{"compound": "Ti3MoIr", "space_group": "Cmcm", "system": "(001) surface, 6.6 Å film", "method": "MS0", "work function [eV]": 4.50}
{"compound": "hexagonal MnFe", "space_group": "No. 187", "system": "(11-20) surface, t_film = 4.9 Å", "method": "N12", "remark": "doubtful", "work function [eV]": 3.74}
{"compound": "monoclinic Ti₄TaMn", "space_group": "No. 12", "system": "(010) surface, t_film = 6.6 Å", "method": "r2SCAN", "work function [eV]": 4.49}
{"compound": "Nb2CrMn", "space_group": "Fm-3m", "system": "(110) surface, 4.3 Å film", "method": "LDA", "work function [eV]": 4.64}
{"compound": "tetragonal Zr₂Co₂Cu", "space_group": "No. 127", "system": "(100) surface, t_film = 13.2 Å", "method": "HSE12s", "work function [eV]": 3.50}
{"compound": "monoclinic V₇Mo₂", "space_group": "No. 12", "system": "(100) surface, t_film = 13.5 Å", "method": "r²SCAN+D3(BJ)-ATM", "work function [eV]": 3.81}
{"compound": "monoclinic Y₆CSe₃S₂", "space_group": "No. 12", "system": "(010) surface, t_film = 17.4 Å", "method": "r2SCAN", "work function [eV]": 2.70}
{"compound": "Sc3RuAg2", "system": "(110) film, about 9 Å thick (on the ordered crystal's own axes), with Cu for the outermost Ag", "method": "PBEsol", "work function [eV]": 3.66}
{"compound": "Pt₃Au₂", "system": "(0001) surface slab, thickness ≈ 12 Å, indexed as {111} in the underlying cubic cell, Ni substituted for the outermost Pt", "method": "PBEsol", "work function [eV]": 5.00}
{"compound": "monoclinic Fe₅Ga", "space_group": "No. 12", "system": "(110) surface, t_film = 10.4 Å", "method": "PBEsol", "work function [eV]": 4.17}
{"compound": "MgCoAs", "space_group": "Pnma", "system": "(010) surface, 9.8 Å film", "method": "PBEsol", "work function [eV]": 4.30}
{"compound": "Mg2InN", "system": "(11-20) film, about 8 Å thick (on the ordered crystal's own axes), with Sc for the outermost In", "method": "HSE06", "work function [eV]": 3.61}
{"compound": "BaPtNiAl5", "space_group": "Imm2", "system": "(100) surface, 10.3 Å film", "method": "r2SCAN", "work function [eV]": 3.79}
{"compound": "monoclinic Pd₂AsTe", "space_group": "No. 14", "system": "(010) surface, t_film = 9.7 Å", "method": "HSE12s", "work function [eV]": 5.10}
{"compound": "LaCu2SnSb", "system": "(110) film, about 9 Å thick ({100} on the underlying tetragonal axes), with Ag for the outermost Cu", "method": "PBEsol", "work function [eV]": 3.94}
{"compound": "Cr₃Co", "system": "(001) surface slab, thickness ≈ 8 Å, indexed as {110} in the underlying cubic cell", "method": "PBEsol", "remark": "doubtful", "work function [eV]": 4.99}
{"compound": "La2AgIn3", "space_group": "P3m1", "system": "(11-20) surface, 9.8 Å film", "method": "LDA", "work function [eV]": 3.86}
{"compound": "Mg4LaIr2", "space_group": "P42/mnm", "system": "(001) surface, 10.0 Å film", "method": "vdW-DF", "work function [eV]": 3.04}
{"compound": "tetragonal AuCu₃Al₂", "space_group": "No. 141", "system": "(001) surface, t_film = 23.0 Å", "method": "PBEsol", "work function [eV]": 4.64}
{"compound": "MnAu₂Zn", "system": "(110) surface slab, thickness: approx. 9 Å", "method": "GAM", "work function [eV]": 4.35}
{"compound": "Au4In2Sb", "space_group": "R-3m", "system": "(10-11) surface, 15.6 Å film", "method": "r2SCAN", "work function [eV]": 4.52}
{"compound": "monoclinic Ti₂W", "space_group": "No. 11", "system": "(010) surface, t_film = 4.5 Å", "method": "r2SCAN", "work function [eV]": 4.39}
{"compound": "monoclinic V₄Mo₅", "space_group": "No. 12", "system": "(110) surface, t_film = 7.4 Å", "method": "PBEsol", "work function [eV]": 4.11}
{"compound": "Hf₂Ni₄ZnGa", "system": "(10-10) surface slab, ~10 Å thick, outermost Ni replaced by Co", "method": "HSE06", "remark": "doubtful", "work function [eV]": 3.70}
{"compound": "NbO-type tungsten mononitride", "system": "(110) surface, t_film = 3.9 Å", "method": "r2SCAN", "work function [eV]": 3.84, "measured": "WN (phase not stated): work function 5 eV"}
{"compound": "orthorhombic AgPSe", "space_group": "No. 62", "system": "(100) surface, t_film = 12.3 Å", "method": "r2SCAN", "work function [eV]": 4.57}
{"compound": "BaPdGe3", "system": "(100) film, about 9 Å thick, with Ni for the outermost Pd", "method": "HSE06", "work function [eV]": 3.69}
{"compound": "tetragonal GaAl₄N₂P₃", "space_group": "No. 119", "system": "(100) surface, t_film = 5.4 Å", "method": "r2SCAN", "work function [eV]": 4.63}
{"compound": "tetragonal Hf₅MnSb₂", "space_group": "No. 140", "system": "(101) surface, t_film = 12.2 Å", "method": "r2SCAN", "remark": "doubtful", "work function [eV]": 3.66}
{"compound": "Au₄Ag₅In", "system": "(100) surface slab, with a thickness of about 7 Å, orientation given in the ordered crystal's own axes", "method": "HSE06", "remark": "doubtful", "work function [eV]": 4.22}
{"compound": "Y7Pt2Se2", "space_group": "Imm2", "system": "(010) surface, 15.1 Å film", "method": "r2SCAN", "work function [eV]": 3.55}
{"compound": "Sr3RhIn3Sn2", "space_group": "P-62m", "system": "(10-10) surface, 13.3 Å film", "method": "PBEsol", "work function [eV]": 3.14}